{"formula": "polar orthorhombic (Pca21) Hf0.25Zr0.75O2 with Ge on 3.12% of the cation sites", "case": "stress-free, one quasi-random Zr24Hf7GeO64 cell, uniform polarization reversal with oxygen crossing the cation planes, through Pbcm", "xc": "r²SCAN+rVV10", "mean anion–cation relative displacement [Å]": 0.738, "effective charge of an anion over its travel [e]": -2.04}